First-principles data

the aqueous cleavage of the Si-N bond of Si(OH)3-NHSi(CH3)3 (a cluster model of SiCN) by OH⁻, 3 further explicit waters, etchant at 1 mol/L, associative path by ωB97M-V/SMD//B3LYP-D4 (remark: this method missed its lab check; the change with temperature is unreliable; ωB97M-V's Si-N barriers are far below those from measured etch rates) → effective activation Gibbs energy at 80 °C (maximum rise above the lowest preceding minimum, reactants included) 64.8 kJ mol⁻¹, log10(k<sub>Eyring</sub>/s⁻¹) per bond at 80 °C with 1 mol/L etchant 3.3
attack of H<sub>3</sub>PO<sub>4</sub>(aq) that breaks the Si–N bond of Si(NH<sub>2</sub>)F<sub>2</sub>-N(SiH<sub>3</sub>)<sub>2</sub> (a cluster representing silicon nitride), associative attack at 1 molar etchant, with 3 more water molecules included explicitly by ωB97M-V/SMD//B3LYP-D4 (remark: this method missed its lab check; the change with temperature is unreliable; ωB97M-V's Si-N barriers are far below those from measured etch rates) → effective activation Gibbs energy at 80 °C (maximum rise above the lowest preceding minimum, reactants included) 50.1 kJ mol⁻¹, log10(k<sub>Eyring</sub>/s⁻¹) per bond at 80 °C with 1 mol/L etchant 5.4, effective activation Gibbs energy at 160 °C (maximum rise above the lowest preceding minimum, reactants included) 68.1 kJ mol⁻¹, log10(k<sub>Eyring</sub>/s⁻¹) per bond at 160 °C with 1 mol/L etchant 4.7
the aqueous cleavage of the Ta-O bond of TaO(OH)2-OTaO(OH)2 (a cluster model of Ta2O5) by HO2⁻ (keeping its O-O bond), 3 further explicit waters, etchant at 1 mol/L, a path on which the metal first binds the new group by ωB97M-V/SMD//B3LYP-D4 (remark: this method missed its lab check; the change with temperature is unreliable; rough, as its top isn't a saddle; the metal has fewer neighbors than in many solids, so may react far more easily than its film; the metal may hold too few waters; ωB97M-V's barriers on metals are below measured ones; forms with a further bridge, which can be much lower, were left out) → Gibbs free energy barrier at 80 °C (largest rise from the reactants or any preceding minimum, including off-path minima) 64.5 kJ mol⁻¹, log10(k<sub>Eyring</sub>/s⁻¹) per bond at 80 °C with 1 mol/L etchant 3.3
H<sub>3</sub>O⁺-mediated Si–N hydrolysis in the SiN_x cluster model Si(NH<sub>2</sub>)<sub>2</sub>F-NHSiH<sub>3</sub> in aqueous acid, associative attack at 1 molar etchant, with 6 more water molecules included explicitly by ωB97M-V/SMD//B3LYP-D4 (remark: this method missed its lab check; the change with temperature is unreliable; probably overstates the barrier, as another protonated group would leave first; ωB97M-V's Si-N barriers are far below those from measured etch rates) → effective activation Gibbs energy at 80 °C (maximum rise above the lowest preceding minimum, reactants included) 34.3 kJ mol⁻¹, log10(k<sub>Eyring</sub>/s⁻¹) per bond at 80 °C with 1 mol/L etchant 7.8, effective activation Gibbs energy at 160 °C (maximum rise above the lowest preceding minimum, reactants included) 38.7 kJ mol⁻¹, log10(k<sub>Eyring</sub>/s⁻¹) per bond at 160 °C with 1 mol/L etchant 8.3
Ge-H bond cleavage in GeH(SiH<sub>3</sub>)F-H (SiGe cluster model) by aqueous OH⁻, associative attack at 1 molar etchant, with 3 more water molecules included explicitly by ωB97M-V/SMD//B3LYP-D4 (remark: this method missed its lab check; the change with temperature is unreliable; ωB97M-V's barriers for Ge and SiGe are far above those from measured etch rates) → effective activation Gibbs energy at 80 °C (maximum rise above the lowest preceding minimum, reactants included) 99.2 kJ mol⁻¹, log10(k<sub>Eyring</sub>/s⁻¹) per bond at 80 °C with 1 mol/L etchant -1.8
aqueous cleavage of the In-O bond of In(OH)2(H2O)-OZn(OH)(H2O)2 (a cluster model of an oxide of In, Ga, Zn or Sn, such as IGZO or ITO) by acid hydrolysis with H3O⁺, hydrolysis in 1 M etchant with 3 extra explicit solvent waters by ωB97M-V/SMD//B3LYP-D4 (remark: this method missed its lab check; the change with temperature is unreliable; the metal has fewer neighbors than in many solids, so may react far more easily than its film; the metal may hold too few waters; ωB97M-V's barriers on metals are below measured ones; forms with a further bridge, which can be much lower, were left out) → effective activation Gibbs energy at 80 °C (maximum rise above the lowest preceding minimum, reactants included) 50.1 kJ mol⁻¹, log10(k<sub>Eyring</sub>/s⁻¹) per bond at 80 °C with 1 mol/L etchant 5.5, effective activation Gibbs energy at 160 °C (maximum rise above the lowest preceding minimum, reactants included) 52.3 kJ mol⁻¹, log10(k<sub>Eyring</sub>/s⁻¹) per bond at 160 °C with 1 mol/L etchant 6.7
aqueous Si–Ge oxidation reaction between H<sub>2</sub>O<sub>2</sub> and the Si(GeH<sub>3</sub>)<sub>2</sub>F–GeH<sub>3</sub> molecular cluster model of SiGe, stepwise oxidation mechanism, 3 additional explicit waters, etchant concentration 1 mol/L by ωB97M-V/SMD//B3LYP-D4 (remark: this method missed its lab check; the change with temperature is unreliable; ωB97M-V's barriers for Ge and SiGe are far above those from measured etch rates) → effective activation Gibbs energy at 80 °C (maximum rise above the lowest preceding minimum, reactants included) 99.7 kJ mol⁻¹, log10(k<sub>Eyring</sub>/s⁻¹) per bond at 80 °C with 1 mol/L etchant -1.9
aqueous-phase Ge–H bond cleavage by H2O in a GeH(GeH<sub>3</sub>)<sub>2</sub>–H cluster representing germanium, direct mechanism in pure water, no adduct, 4 extra explicit H2O by ωB97M-V/SMD//B3LYP-D4 (remark: this method missed its lab check; the change with temperature is unreliable; ωB97M-V's barriers for Ge and SiGe are far above those from measured etch rates) → effective activation Gibbs energy at 80 °C (maximum rise above the lowest preceding minimum, reactants included) 200.8 kJ mol⁻¹, common logarithm of the transition-state theory (TST) rate per bond per second in pure water at 80 °C -16.8, effective activation Gibbs energy at 160 °C (maximum rise above the lowest preceding minimum, reactants included) 216.7 kJ mol⁻¹, common logarithm of the transition-state theory (TST) rate per bond per second in pure water at 160 °C -13.2
HF<sub>2</sub>⁻ attack on a GeH(SiH<sub>3</sub>)F-SiH<sub>3</sub> cluster representing SiGe with Ge–Si bond rupture in aqueous medium, associative attack at 1 molar etchant, with 3 more water molecules included explicitly by ωB97M-V/SMD//B3LYP-D4 (remark: this method missed its lab check; the change with temperature is unreliable; rough, as its top isn't a saddle; ωB97M-V's barriers for Ge and SiGe are far above those from measured etch rates) → effective activation Gibbs energy at 80 °C (maximum rise above the lowest preceding minimum, reactants included) 152.0 kJ mol⁻¹, log10(k<sub>Eyring</sub>/s⁻¹) per bond at 80 °C with 1 mol/L etchant -9.6
aqueous-phase H<sub>2</sub>O<sub>2</sub> oxidation of the Si-Si bond in Si(OH)F-Si on a silicon (100) surface modeled by an edge of a ten-atom silicon cage with H termination, stepwise oxidation mechanism, 3 additional explicit waters, etchant concentration 1 mol/L by ωB97M-V/SMD//B3LYP-D4 (remark: this method missed its lab check; the change with temperature is unreliable) → effective activation Gibbs energy at 80 °C (maximum rise above the lowest preceding minimum, reactants included) 81.3 kJ mol⁻¹, log10(k<sub>Eyring</sub>/s⁻¹) per bond at 80 °C with 1 mol/L etchant 0.8
aqueous reaction Si(NH<sub>2</sub>)<sub>3</sub>-N(SiH<sub>3</sub>)<sub>2</sub> + HF + H<sub>3</sub>O⁺ (Si–N cleavage, silicon nitride cluster model), with 3 extra water molecules treated explicitly, 1 mol L⁻¹ preassembled etchant, via an associative pathway by ωB97M-V/SMD//B3LYP-D4 (remark: this method missed its lab check; the change with temperature is unreliable; probably overstates the barrier, as another protonated group would leave first; ωB97M-V's Si-N barriers are far below those from measured etch rates) → effective activation Gibbs energy at 80 °C (maximum rise above the lowest preceding minimum, reactants included) 85.8 kJ mol⁻¹, log10 of the Eyring rate constant per bond (s⁻¹) at 80 °C and 1 M preassociated etchant 0.2
breaking of the Si-C bond in a cluster model of SiCN, Si(NH<sub>2</sub>)<sub>3</sub>-CH<sub>2</sub>SiH<sub>3</sub>, on reaction with HF in the aqueous phase, associative attack at 1 molar etchant, with 3 more water molecules included explicitly by ωB97M-V/SMD//B3LYP-D4 (remark: this method missed its lab check; the change with temperature is unreliable; probably overstates the barrier, as another protonated group would leave first) → Gibbs free energy barrier at 80 °C (largest rise from the reactants or any preceding minimum, including off-path minima) 123.6 kJ mol⁻¹, log10(k<sub>Eyring</sub>/s⁻¹) per bond at 80 °C with 1 mol/L etchant -5.4
aqueous reaction between the OH⁻ anion and Si(OH)<sub>3</sub>-F that breaks the Si–F bond, associative attack at 1 molar etchant, with 3 more water molecules included explicitly by ωB97M-V/SMD//B3LYP-D4 (remark: this method missed its lab check; the change with temperature is unreliable) → effective activation Gibbs energy at 80 °C (maximum rise above the lowest preceding minimum, reactants included) 49.5 kJ mol⁻¹, log10(k<sub>Eyring</sub>/s⁻¹) per bond at 80 °C with 1 mol/L etchant 5.5
the aqueous cleavage of the Si-N bond of SiF3-N(SiH3)2 (a cluster model of silicon nitride) by HF with H3PO4, 3 further explicit waters, etchant at 1 mol/L, its parts already together, associative path by ωB97M-V/SMD//B3LYP-D4 (remark: this method missed its lab check; the change with temperature is unreliable; ωB97M-V's Si-N barriers are far below those from measured etch rates) → Gibbs free energy barrier at 80 °C (largest rise from the reactants or any preceding minimum, including off-path minima) 47.2 kJ mol⁻¹, log10 of the Eyring rate constant per bond (s⁻¹) at 80 °C and 1 M preassociated etchant 5.9, Gibbs free energy barrier at 160 °C (largest rise from the reactants or any preceding minimum, including off-path minima) 59.2 kJ mol⁻¹, log10 of the Eyring rate constant per bond (s⁻¹) at 160 °C and 1 M preassociated etchant 5.8
cleavage by aqueous H<sub>3</sub>PO<sub>4</sub> of the Ge–N bond in a Ge(OH)<sub>3</sub>-NH<sub>2</sub> cluster modeling the oxidized surface of germanium nitride, associative attack at 1 molar etchant, with 3 more water molecules included explicitly by ωB97M-V/SMD//B3LYP-D4 (remark: this method missed its lab check; the change with temperature is unreliable) → effective activation Gibbs energy at 80 °C (maximum rise above the lowest preceding minimum, reactants included) 41.7 kJ mol⁻¹, log10(k<sub>Eyring</sub>/s⁻¹) per bond at 80 °C with 1 mol/L etchant 6.7, effective activation Gibbs energy at 160 °C (maximum rise above the lowest preceding minimum, reactants included) 41.5 kJ mol⁻¹, log10(k<sub>Eyring</sub>/s⁻¹) per bond at 160 °C with 1 mol/L etchant 8.0
the aqueous cleavage of the Ge-O bond of GeF3-OSiH3 (a cluster model of SiGe's oxide) by HF2⁻, 3 further explicit waters, etchant at 1 mol/L, associative path by ωB97M-V/SMD//B3LYP-D4 (remark: this method missed its lab check; the change with temperature is unreliable) → effective activation Gibbs energy at 80 °C (maximum rise above the lowest preceding minimum, reactants included) 46.5 kJ mol⁻¹, log10(k<sub>Eyring</sub>/s⁻¹) per bond at 80 °C with 1 mol/L etchant 6.0
F⁻-assisted Si–O hydrolysis step in the aqueous etching of SiO<sub>2</sub> (modeled by the Si(OSiH<sub>3</sub>)<sub>2</sub>(OH)-OSiH<sub>3</sub> cluster), associative attack at 1 molar etchant, with 3 more water molecules included explicitly by ωB97M-V/SMD//B3LYP-D4 (remark: this method missed its lab check; the change with temperature is unreliable) → effective activation Gibbs energy at 80 °C (maximum rise above the lowest preceding minimum, reactants included) 83.7 kJ mol⁻¹, log10(k<sub>Eyring</sub>/s⁻¹) per bond at 80 °C with 1 mol/L etchant 0.5
Si–H bond oxidation in SiF<sub>3</sub>-H by aqueous H<sub>2</sub>O<sub>2</sub>, stepwise oxidation mechanism, 3 additional explicit waters, etchant concentration 1 mol/L by ωB97M-V/SMD//B3LYP-D4 (remark: this method missed its lab check; the change with temperature is unreliable) → effective activation Gibbs energy at 80 °C (maximum rise above the lowest preceding minimum, reactants included) 86.8 kJ mol⁻¹, log10(k<sub>Eyring</sub>/s⁻¹) per bond at 80 °C with 1 mol/L etchant 0.0
aqueous HF etch step on SiN_x (cage cluster Si<sub>4</sub>(NH)<sub>6</sub>, Si-N bond broken at corner SiH-NH, other corners H-passivated), associative attack at 1 molar etchant, with 3 more water molecules included explicitly by ωB97M-V/SMD//B3LYP-D4 (remark: this method missed its lab check; the change with temperature is unreliable; ωB97M-V's Si-N barriers are far below those from measured etch rates) → effective activation Gibbs energy at 80 °C (maximum rise above the lowest preceding minimum, reactants included) 28.0 kJ mol⁻¹, log10(k<sub>Eyring</sub>/s⁻¹) per bond at 80 °C with 1 mol/L etchant 8.7
the aqueous oxidation of the Si-Ge bond of SiHF2-GeH3 (a cluster model of SiGe) by H2O2, 3 further explicit waters, etchant at 1 mol/L, multistep oxidation by ωB97M-V/SMD//B3LYP-D4 (remark: this method missed its lab check; the change with temperature is unreliable; ωB97M-V's barriers for Ge and SiGe are far above those from measured etch rates) → effective activation Gibbs energy at 80 °C (maximum rise above the lowest preceding minimum, reactants included) 72.7 kJ mol⁻¹, log10(k<sub>Eyring</sub>/s⁻¹) per bond at 80 °C with 1 mol/L etchant 2.1
aqueous cleavage of the Si-N bond of Si(NH2)2(OH)-NHSiH3 (a cluster model of silicon nitride) by acetic acid, associative attack at 1 molar etchant, with 3 more water molecules included explicitly by ωB97M-V/SMD//B3LYP-D4 (remark: this method missed its lab check; the change with temperature is unreliable; probably overstates the barrier, as another protonated group would leave first; ωB97M-V's Si-N barriers are far below those from measured etch rates) → effective activation Gibbs energy at 80 °C (maximum rise above the lowest preceding minimum, reactants included) 59.4 kJ mol⁻¹, log10(k<sub>Eyring</sub>/s⁻¹) per bond at 80 °C with 1 mol/L etchant 4.1
HF<sub>2</sub>⁻ attack on a Ge(SiH<sub>3</sub>)(OH)<sub>2</sub>-SiH<sub>3</sub> cluster representing SiGe with Ge–Si bond rupture in aqueous medium, 1 further explicit water, etchant at 1 mol/L, associative path by ωB97M-V/SMD//B3LYP-D4 (remark: this method missed its lab check; the change with temperature is unreliable; rough, as its top isn't a saddle; with so few waters the separated reactants lie too high, so the etchant seems too reactive; ωB97M-V's barriers for Ge and SiGe are far above those from measured etch rates) → effective activation Gibbs energy at 80 °C (maximum rise above the lowest preceding minimum, reactants included) 139.3 kJ mol⁻¹, log10(k<sub>Eyring</sub>/s⁻¹) per bond at 80 °C with 1 mol/L etchant -7.7
aqueous In–Sb oxidation reaction between H<sub>2</sub>O<sub>2</sub> and the InCl<sub>2</sub>(H<sub>2</sub>O)–SbH<sub>2</sub> molecular cluster model of InSb, stepwise oxidation mechanism, 3 additional explicit waters, etchant concentration 1 mol/L by ωB97M-V/SMD//B3LYP-D4 (remark: this method missed its lab check; the change with temperature is unreliable; B3LYP-D4 and ωB97M-V disagree, so the saddle may be misplaced; probably too high, as this functional overestimates saddles with a long O-O bond; the metal has fewer neighbors than in many solids, so may react far more easily than its film; the metal may hold too few waters; ωB97M-V's barriers on metals are below measured ones) → effective activation Gibbs energy at 80 °C (maximum rise above the lowest preceding minimum, reactants included) 132.9 kJ mol⁻¹, log10(k<sub>Eyring</sub>/s⁻¹) per bond at 80 °C with 1 mol/L etchant -6.8
aqueous oxidation of the Si-Si bond of SiH(SiH3)2-SiH3 (a cluster model of silicon) by peracetic acid with HF, 3 extra explicit H2O, preassociated etchant at 1 mol/L, concerted oxidation by ωB97M-V/SMD//B3LYP-D4 (remark: this method missed its lab check; the change with temperature is unreliable) → effective activation Gibbs energy at 80 °C (maximum rise above the lowest preceding minimum, reactants included) 128.4 kJ mol⁻¹, log10 of the Eyring rate constant per bond (s⁻¹) at 80 °C and 1 M preassociated etchant -6.1
F⁻-induced Ge–H bond scission in the SiGe model cluster Ge(SiH<sub>3</sub>)(OH)<sub>2</sub>–H in water, associative attack at 1 molar etchant, with 3 more water molecules included explicitly by ωB97M-V/SMD//B3LYP-D4 (remark: this method missed its lab check; the change with temperature is unreliable; ωB97M-V's barriers for Ge and SiGe are far above those from measured etch rates) → effective activation Gibbs energy at 80 °C (maximum rise above the lowest preceding minimum, reactants included) 144.9 kJ mol⁻¹, log10(k<sub>Eyring</sub>/s⁻¹) per bond at 80 °C with 1 mol/L etchant -8.6
the aqueous cleavage of the Si-Ge bond of Si(GeH3)(OH)2-GeH3 (a cluster model of SiGe) by water (helped by ethylenediamine), 3 further explicit waters, etchant at 1 mol/L, associative path by ωB97M-V/SMD//B3LYP-D4 (remark: this method missed its lab check; the change with temperature is unreliable; ωB97M-V's barriers for Ge and SiGe are far above those from measured etch rates) → effective activation Gibbs energy at 80 °C (maximum rise above the lowest preceding minimum, reactants included) 51.3 kJ mol⁻¹, log10(k<sub>Eyring</sub>/s⁻¹) per bond at 80 °C with 1 mol/L etchant 5.3
the aqueous cleavage of the Si-O bond of Si(OH)3-OB(OH)2 (a cluster model of borosilicate glass) by OH⁻, 3 further explicit waters, etchant at 1 mol/L, associative path by ωB97M-V/SMD//B3LYP-D4 (remark: this method missed its lab check; the change with temperature is unreliable) → effective activation Gibbs energy at 80 °C (maximum rise above the lowest preceding minimum, reactants included) 57.5 kJ mol⁻¹, log10(k<sub>Eyring</sub>/s⁻¹) per bond at 80 °C with 1 mol/L etchant 4.4
the aqueous cleavage of the Si-O bond of SiF3-OSi(NH2)3 (a cluster model of silicon oxynitride) by HF with H3O⁺, 3 further explicit waters, etchant at 1 mol/L, its parts already together, associative path by ωB97M-V/SMD//B3LYP-D4 (remark: this method missed its lab check; the change with temperature is unreliable) → effective activation Gibbs energy at 80 °C (maximum rise above the lowest preceding minimum, reactants included) 43.8 kJ mol⁻¹, log10 of the Eyring rate constant per bond (s⁻¹) at 80 °C and 1 M preassociated etchant 6.4
breaking of the Zr-O bond in a cluster model of ZrO<sub>2</sub>, Zr(OH)<sub>3</sub>-OZr(OH)<sub>3</sub>, on reaction with H<sub>3</sub>PO<sub>4</sub> in the aqueous phase, 3 additional explicit H₂O, etchant at 1 mol L⁻¹, path starting with binding of the new group at the metal center by ωB97M-V/SMD//B3LYP-D4 (remark: this method missed its lab check; the change with temperature is unreliable; the metal has fewer neighbors than in many solids, so may react far more easily than its film; the metal may hold too few waters; ωB97M-V's barriers on metals are below measured ones; forms with a further bridge, which can be much lower, were left out) → effective activation Gibbs energy at 80 °C (maximum rise above the lowest preceding minimum, reactants included) 78.6 kJ mol⁻¹, log10(k<sub>Eyring</sub>/s⁻¹) per bond at 80 °C with 1 mol/L etchant 1.2, effective activation Gibbs energy at 160 °C (maximum rise above the lowest preceding minimum, reactants included) 83.5 kJ mol⁻¹, log10(k<sub>Eyring</sub>/s⁻¹) per bond at 160 °C with 1 mol/L etchant 2.9
Si–H bond oxidation in SiH<sub>3</sub>-H by aqueous H<sub>2</sub>O<sub>2</sub>, concerted oxidation with 3 additional explicit waters, etchant concentration 1 mol L⁻¹ by ωB97M-V/SMD//B3LYP-D4 (remark: this method missed its lab check; the change with temperature is unreliable) → effective activation Gibbs energy at 80 °C (maximum rise above the lowest preceding minimum, reactants included) 149.3 kJ mol⁻¹, log10(k<sub>Eyring</sub>/s⁻¹) per bond at 80 °C with 1 mol/L etchant -9.2
the aqueous cleavage of the Si-O bond of Si(OH)-O at a corner of the cube Si8O12, whose other corners bear H (a cluster model of SiO2) by HF2⁻, 3 further explicit waters, etchant at 1 mol/L, associative path by ωB97M-V/SMD//B3LYP-D4 (remark: this method missed its lab check; the change with temperature is unreliable) → effective activation Gibbs energy at 80 °C (maximum rise above the lowest preceding minimum, reactants included) 62.6 kJ mol⁻¹, log10(k<sub>Eyring</sub>/s⁻¹) per bond at 80 °C with 1 mol/L etchant 3.6
hydrolysis of the Si–N bond in the silicon nitride cluster model Si(NH<sub>2</sub>)F<sub>2</sub>-NHSiH<sub>3</sub> by water in aqueous solution, associative mechanism, in pure water, 3 extra water molecules treated explicitly by ωB97M-V/SMD//B3LYP-D4 (remark: this method missed its lab check; the change with temperature is unreliable; probably overstates the barrier, as another protonated group would leave first; another path, with a much lower barrier, may be taken instead; ωB97M-V's Si-N barriers are far below those from measured etch rates) → effective activation Gibbs energy at 80 °C (maximum rise above the lowest preceding minimum, reactants included) 63.0 kJ mol⁻¹, common logarithm of the transition-state theory (TST) rate per bond per second in pure water at 80 °C 3.6, effective activation Gibbs energy at 160 °C (maximum rise above the lowest preceding minimum, reactants included) 67.0 kJ mol⁻¹, common logarithm of the transition-state theory (TST) rate per bond per second in pure water at 160 °C 4.9